Computed values

The point defect $\mathrm{O_{i}}$ in zincblende InP (F-43m, No. 216) was studied in DD-RSH-CAM, where its nearest-neighbour O–P distance, charge state 0 equals 1.57 Å.